Simulation summary

[hybrid DFT (HSE06)] C at an interstitial site near the interface between (1-100)-oriented 4H-SiC and its SiO2 overlayer, 2.4 Å deep in the 4H-SiC at interface 1, +2 charge state bonded to 1 C + 2 Si, -2 charge state bonded to 1 C + 3 Si (remark: one site in one model; its depth differs with its charge; this method missed its lab check): vertical level above valence band of 4H-SiC (charge +2 to +1) = 1.42 eV, relaxation energy after the vertical transition (charge +2 to +1) = 0.60 eV, vertical level above valence band of 4H-SiC (charge +1 to +2) = 0.24 eV, relaxation energy after the vertical transition (charge +1 to +2) = 0.58 eV, mass-weighted displacement ΔQ between the charge states (+2/+1) = 1.4 amu^½ Å